Calculated properties

With r2SCAN, we obtain for the (010) surface of BaZn(CN2)2 (Pbca) (ending in N over Ba) a calculated forbidden gap width at the crystal surface of 3.09 eV.
Calculations on an Oᵢ center in trigonal ordered Mg₀.₁₂₅Zn₀.₈₇₅O (P3m1) with r2SCAN with HSE06 band edges (remark: further charges may be stable) yield a number of unpaired electrons in the +1 charge state of 1, a number of unpaired electrons in the 0 charge state of 0.00 and a number of unpaired electrons in the -2 charge state of 0.00.
Calculations on P vacancy in BaP10 (Cmc21) (site 4a at 0 0.45 0.94) with DD-RSH-CAM (remark: further charges may be stable) yield an ε(1+/1−) − E_v of 1.31 eV and an E_c − ε(1+/1−) of 0.73 eV.
With r2SCAN, we obtain for orthorhombic Sr₂GeO₄ (111) (Fddd) (Sr termination above O, from the bulk band edges) a valence band maximum below the vacuum level of 3.8 eV.
With r2SCAN+U, we obtain for the (001) surface of AgCoF5 (C2/c) (ending in half a plane of F over F and F) a local magnetic moment of the topmost Co atoms of 2.99 μ_B and a local magnetic moment of the topmost Ag atoms of 0.51 μ_B.
With r2SCAN, we obtain for tetragonal SrMn₂As₂ (101) (I4/mmm) (As termination above Mn) a local magnetic moment of the topmost Mn atoms of 4.02 μ_B.
Calculations on a random alloy of CuAl0.5B0.5Se2 (I-42d) with r2SCAN yield a formation enthalpy of -0.4 eV per atom.
Calculations on a N(Se) center in monoclinic AgInSeS (Cc) with r2SCAN+rVV10 with HSE06 band edges yield an acceptor ionization energy (0/1−) of 0.48 eV and an E_c − ε(0/1−) of 0.74 eV.